Calculated properties

Crystal; Space group; Method; Calculated density [g/cm^3]; ΔE vs. competing phases [meV atom⁻¹]
Sr2MnSi2O7; P-421m; r2SCAN+U; 3.87; -16